In4AsP3 [P-43m], interstitial O, an ordered alloy / DD-RSH-CAM / nearest-neighbor O-P distance (charge state 0) 1.56 Å